Q: What does r2SCAN+rVV10 give for one titanium atom on free-standing monolayer 1H-WSe2 with oxygen in place of one selenium of the upper face (relaxed adsorption geometry, approach from above, periodic sheet of 81 atoms)?
A: The top filled electronic level, measured from the vacuum level on the side where the atom sits is -4.14 eV and the lowest unoccupied eigenvalue aligned to the electrostatic vacuum potential on the atom's side is -3.61 eV.